Compound; Case; Method; Remark; Energy change of reaction from isolated reactants to adsorbed products [eV]
a-HfO2 with 6.7 F/nm²; reaction F* + MoO2Cl2 → MoO2FCl2* (bound by one of its O in the place of that F), lateral cell area: 1.19 nm²; HSE06-D3(BJ)//r2SCAN+rVV10; "not checked against measurements; one patch of a glass that a learned potential made; the slab has a lower form"; -0.96